First-principles data

formula; space group; functional; polycrystalline longitudinal elastic wave velocity v_l [km/s]; polycrystalline shear wave velocity [km/s]; Debye temperature from elastic constants [K]
NiInGe; F-43m; PET-OMat-S (machine-learned potential); 4.141; 1.849; 237.6